Calculated properties

According to PBEsol, F<sub>6</sub>GaLiSn (space group Pc) has a formation energy of -2.56 eV/atom.
At the r²SCAN level, Ca3SbBO3 (space group P63/mmc) shows a calculated density of 3.43 g/cm3, a formation energy ΔE<sub>cp</sub> relative to the most competing phases of -42 meV per atom and a cohesive energy of 5.54 eV/atom.
At the r²SCAN level, GaNTh<sub>3</sub> (space group Pm-3m) shows a magnetic moment of 0.00 μB per atom.
At the r2SCAN+rVV10 level, F<sub>4</sub>NiRb<sub>2</sub> (space group I4/mmm) shows a calculated density of 4.54 g/cm3, a formation energy ΔE<sub>cp</sub> relative to the most competing phases of -11 meV per atom and a cohesive energy of 4.20 eV/atom.
According to HSE06, CeLa<sub>2</sub>O<sub>5</sub> (space group P2<sub>1</sub>/m) has a computed electronic band gap of 3.59 eV.
At the r2SCAN+rVV10 level, Li4CaCdO4 (space group P-3m1) shows a computed electronic band gap of 3.26 eV.
At the r2SCAN+rVV10 level, MnGaSb2O6 (space group P-1) shows a V/N of 14.7 Å³ per atom.
According to r2SCAN+rVV10, CuF<sub>4</sub>Fe<sub>2</sub>O<sub>2</sub> (space group P4<sub>2</sub>/mnm) has a formation energy of -2.02 eV/atom.
At the r²SCAN level, Fe<sub>2</sub>NiTi (space group F-43m) shows a V/N of 12.4 Å³ per atom.
According to HSE06, Br<sub>4</sub>Hf<sub>3</sub>S<sub>2</sub>Te<sub>2</sub> (space group P2/m) has a computed minimum vertical gap between the valence and conduction bands of 1.22 eV.
At the r²SCAN level, IrSiZr (space group P-62m) shows a formation energy of -1.16 eV/atom.
According to r²SCAN, CoOsS4 (space group P21/c) has a formation energy of -0.47 eV/atom.
According to DD-r2SCANH with spin-orbit coupling, BaBiO2I (space group Cmcm) has a DD-r²SCANH E<sub>g</sub>(min. direct) − E<sub>g</sub>(fundamental) of 0.14 eV.
According to r²SCAN, Cu<sub>4</sub>La<sub>5</sub>Ni<sub>8</sub> (space group I-4m2) has a formation energy of -0.14 eV/atom.
At the r2SCAN+rVV10 level, BCdF<sub>7</sub>Mg (space group P-3) shows a calculated density of 3.68 g/cm3 and a cohesive energy of 4.69 eV/atom.
According to r2SCAN+rVV10, perovskite strontium hafnium sulfide (space group Pnma) has a ΔE for S(s) release of 2.09 eV/atom and a weight loss as sulfur in the first decomposition step of 8.8 %.
At the r²SCAN level, NaPdPtZn<sub>3</sub> (space group P-6m2) shows a V/N of 17.1 Å³ per atom.
According to r²SCAN, Co<sub>2</sub>GeLuSi (space group P4/nmm) has a magnetic moment of 0.00 μB per atom.
According to r2SCAN+U, FeLi<sub>2</sub>MnO<sub>4</sub> (space group P-42<sub>1</sub>m) has a largest atomic magnetic moment of 3.91 μ_B, a μ_0M_s of 0.16 T and a ferromagnetic stabilization energy relative to the lowest competing magnetic order of -97 meV per magnetic atom.
According to r²SCAN, Bi<sub>4</sub>CuPd<sub>5</sub> (space group Pmm2) (without spin polarization) has a calculated density of 11.85 g/cm3, a cohesive energy of 3.53 eV/atom and a D(E<sub>F</sub>) of 0.421 per eV per atom.
According to r²SCAN, AsBaCr (space group P4/nmm) has a magnetic moment of 0.00 μB per atom.
According to r²SCAN, CoFeO<sub>6</sub>Sr<sub>2</sub> (space group I4/mmm) has a calculated density of 5.69 g/cm3, a formation energy ΔE<sub>cp</sub> relative to the most competing phases of 35 meV per atom, a cohesive energy of 5.13 eV/atom and a D(E<sub>F</sub>) of 0.09 per eV per atom.
At the PBEsol+DMFT at 600 K with a fixed double counting level, Mn<sub>2</sub>Si<sub>2</sub>Th (space group I4/mmm) (double counting: fixed, kelvin: 600) shows a share of the density of states projected onto magnetic ions at the poorer gap edge in dynamical mean-field theory (0 if there is no gap or a wide band sets it) of 0.0 %.
At the PBE level, PrAlO3 (space group R-3c) (remark: 4f levels left out) shows a computed electronic band gap of 4.12 eV.